First-principles data

Within HSE06@PBE, NaNCO (space group R3m) (at 4 GPa) is found to have a computed smallest direct gap of 6.283 eV.